First-principles data

| Formula | System | Theory | Remark | Result |
|---|---|---|---|---|
| reaction SiH3CH3* → CH3* + SiH3* on Ru/Si-terminated CsCl-type RuSi(110) precovered with 6.2 CO per nm² | 0.97 nm² cell | RPBE//rev-vdW-DF2 | the surface itself rearranges | E_a of the reverse step, with the products adsorbed apart as the reference 1.35 eV; transition-state energy referenced to the vapor-phase reactant 1.77 eV; transition-state energy relative to that on the clean surface, both referenced to the gas phase 1.16 eV |
| reaction of adsorbed Si2H6 with adsorbed F to give adsorbed SiH3SiH2 and adsorbed HF on Ru(0001) pre-covered with 11.8 F atoms per nm² | 1.02 nm² cell | rev-vdW-DF2 | this method missed its lab check on clean surfaces' barriers; an adsorbed state may be short-lived; only an estimate, as no saddle converged | E_a of the reverse step, with the products adsorbed apart as the reference 2.04 eV |
| reaction SiH2I2* → SiHI2* + H* on Si-terminated Mo3Si(110) precovered with 3.0 CO per nm² | 1.35 nm² cell | r2SCAN+rVV10//rev-vdW-DF2 | the same calculation in rev-vdW-DF2 missed its lab check on clean surfaces' barriers | E_a of the reverse step, with the products adsorbed apart as the reference 0.36 eV; transition-state energy referenced to the vapor-phase reactant -1.73 eV; transition-state energy relative to that on the clean surface, both referenced to the gas phase 0.09 eV |
| N2O* dissociation into NO* + N* on the Mo(110) surface at an acac coverage of 2.3 nm⁻² | 1.75 nm² cell, acac: acetylacetonate | RPBE//rev-vdW-DF2 | the layer has a lower arrangement that the search missed; the barrier may be too high, as the path starts above the reactants' lowest state; the layer rearranges into a higher form than its reference, and a lower one may exist | E_a of the reverse step, with the products adsorbed apart as the reference 2.46 eV; transition-state energy referenced to the vapor-phase reactant -0.85 eV |
| the reaction SiH2I2* → SiH2I* + I* on Si-terminated PtSi(011) (axes b < a < c) precovered with 17.7 Pt per nm² | 1.58 nm² cell | RPBE//rev-vdW-DF2 | the surface itself rearranges; an adsorbed state may be short-lived; the saddle is mainly another motion than the bond's breaking; further bonds break past the saddle | E_a of the reverse step, with the products adsorbed apart as the reference 1.83 eV |
| O2* splitting into 2 O* on Rh(211) precovered with 1.7 MeCp per nm² | 1.78 nm² cell | r2SCAN+rVV10//rev-vdW-DF2 | the same calculation in rev-vdW-DF2 missed its lab check on clean surfaces' barriers; the layer has a lower arrangement that the search missed; counts from the reactant's rearranged layer; the top may be too high, as its layer is in a higher form than the reactant's; the slab's lower magnetic state isn't used | E_a of the reverse step, with the products adsorbed apart as the reference 2.80 eV |
| the reaction cyclo[CCCHCHCHCH]* → cyclo[CCCCHCHCH]* + H* on Si-terminated tetragonal WSi2(112) precovered with 14.5 Si per nm² | 1.24 nm² cell | optB88-vdW//rev-vdW-DF2 | the same calculation in rev-vdW-DF2 missed its lab check on clean surfaces' barriers; the surface itself rearranges; the layer rearranges into a lower form than its reference; the barrier may be far too high, as the path may not begin at the reactant's lowest pose; the search may have missed a lower arrangement of the layer | E_a of the reverse step, with the products adsorbed apart as the reference 2.11 eV |
| the reaction SiH3CH3* → SiH2CH3* + H* on Co/Si-terminated CoSi(100) precovered with 3.2 Me-amd per nm² | 1.56 nm² cell, Me-amd: N,N'-dimethylacetamidinate | rev-vdW-DF2 | this method missed its lab check on clean surfaces' barriers; the layer rearranges into a lower form than its reference; the layer has a lower arrangement that the search missed | E_a of the reverse step, with the products adsorbed apart as the reference 0.81 eV |
| CO2* → CO* + O* over Ir(111) with a CO precoverage of 3.9 per nm² | 1.03 nm² cell | RPBE//rev-vdW-DF2 | - | E_a of the reverse step, with the products adsorbed apart as the reference 1.31 eV; transition-state energy referenced to the vapor-phase reactant 1.51 eV; transition-state energy relative to that on the clean surface, both referenced to the gas phase 0.42 eV |